Simulation summary

r2SCAN+rVV10 run on imidazole adsorbed on amorphous SiO2 with 4.1 F per nm², 0.69 intact molecules per nm² (remark: distant slab atoms move, so it may depend on the cell's size; one small patch, and a learned potential made the glass; the surface is metastable, as it has a lower form) finished: total Bader charge summed over the adsorbate atoms, net of nuclear charge = 0.07 e, adsorption-induced change in vacuum level, ΔE_vac = -0.56 eV
r2SCAN+rVV10 run on SiH₄ on the TiN(111) surface passivated by 1 ML of oxygen in the next nitrogen lattice sites, a third of it O-H groups and the rest bare O, 1.08 intact molecules per nm² (remark: an idealized termination) finished: total Bader charge summed over the adsorbate atoms, net of nuclear charge = 0.01 e, adsorbate-induced work function change = 0.17 eV
rev-vdW-DF2 run on SiCl₂I adsorbate on a Mo/Si-terminated (110) slab of tetragonal MoSi₂ finished: q_Bader(ads) = -0.58 e, ΔΦ (after minus before adsorption) at one adsorbate per 1.25 nm² = 0.45 eV, highest-frequency harmonic mode of the adsorbate = 505 cm⁻¹
r2SCAN+rVV10 run on (2,4-dimethylpentadienyl)(ethylcyclopentadienyl)ruthenium adsorbed on hydroxylated α-Al2O3(0001), with 15.3 bridging OH per nm², 0.73 intact molecules per nm² finished: total Bader charge summed over the adsorbate atoms, net of nuclear charge = 0.02 e, adsorption-induced change in vacuum level, ΔE_vac = -0.02 eV
rev-vdW-DF2 run on cyclo[C(CH3)(SiH)CHCHCHCH] adsorbed on Si-terminated PtSi(011) (axes b < a < c) finished: q_Bader(ads) = -0.49 e, ΔΦ (after minus before adsorption) at one adsorbate per 1.58 nm² = -0.54 eV, highest-frequency harmonic mode of the adsorbate = 3109 cm⁻¹
rev-vdW-DF2 run on Al(CH₃CH(CH₃)O)(C₂H₅)* on Al-terminated Al₃Ti(110) finished: q_Bader(ads) = -0.48 e, ΔΦ (after minus before adsorption) at one adsorbate per 1.4 nm² = -0.45 eV, highest-frequency harmonic mode of the adsorbate = 3021 cm⁻¹
rev-vdW-DF2 run on Ti(CH2) adsorbed on Al-terminated γ-TiAl(110) finished: q_Bader(ads) = -0.66 e, ΔΦ (after minus before adsorption) at one adsorbate per 1.37 nm² = -0.25 eV, highest-frequency harmonic mode of the adsorbate = 3027 cm⁻¹
r2SCAN+rVV10 run on hydroxylated monoclinic HfO₂(1̄11) with 2.3 terminal OH, 2.3 bridging OH and 2.3 H₂O per nm², with O₂ adsorbed, 0.76 intact molecules per nm² finished: total Bader charge summed over the adsorbate atoms, net of nuclear charge = -0.02 e, adsorption-induced change in vacuum level, ΔE_vac = -0.10 eV, absolute net spin population of the adsorbate from Hirshfeld analysis = 1.95 Bohr magnetons
r2SCAN+rVV10 run on AlCl3 adsorbed on fluorinated bixbyite In2O3(111), with 10.1 F per nm², coverage 0.56 per nm², intact (remark: one of several forms of this termination; a bond of the surface opens) finished: total Bader charge summed over the adsorbate atoms, net of nuclear charge = 0.19 e, adsorption-induced change in vacuum level, ΔE_vac = 0.13 eV
rev-vdW-DF2 run on CHOH* on O-precovered Mo(110), 6.2 O nm⁻², supercell area of 1.12 nm² finished: q_Bader(ads) = -0.71 e, change in work function due to adsorption = -0.48 eV, highest-frequency harmonic mode of the adsorbate = 3463 cm⁻¹
r2SCAN+rVV10 run on benzotriazole adsorbed on bare NiAl(110), 1.08 intact molecules per nm² finished: total Bader charge summed over the adsorbate atoms, net of nuclear charge = -0.33 e, adsorbate-induced work function change = -1.71 eV
r2SCAN+rVV10 run on SiMe3(OMe) adsorbed on Ru(0001), with a quarter layer of O in hcp hollows (2×2), 0.99 intact molecules per nm² finished: total Bader charge summed over the adsorbate atoms, net of nuclear charge = 0.05 e, adsorbate-induced work function change = -1.19 eV